{"compound": "H6MnNaSr", "space_group": "F-43m", "method": "r²SCAN", "mean Bader atomic volume of sodium [Å3]": 9.5, "mean Bader atomic volume of strontium [Å3]": 18.4, "mean Bader atomic volume of manganese [Å3]": 11.1, "mean Bader atomic volume of hydrogen [Å3]": 10.4}
{"compound": "Al2Nb2Zr", "space_group": "P4/mbm", "method": "r²SCAN", "remark": "metallic, and in good metals electrons carry most of the heat", "ratio of bulk modulus to shear modulus": 1.49, "longitudinal elastic wave velocity (vl) [km/s]": 6.72, "S-wave velocity VS [km/s]": 4.00, "average sound speed v_avg [km/s]": 4.43, "θ_Debye [K]": 502, "minimum lattice contribution to the thermal conductivity [W m-1 K-1]": 1.2}
{"compound": "Pd4Rb2S17U6", "space_group": "P4/mnc", "method": "r²SCAN", "magnetic moment per atom [μ_B/atom]": 0.41}
{"compound": "Hf3Ni12Sn", "space_group": "P4/mmm", "method": "r²SCAN", "worst-axis resistivity scaling figure of merit ρ0 × λ [×10⁻¹⁶ Ω m²]": 146}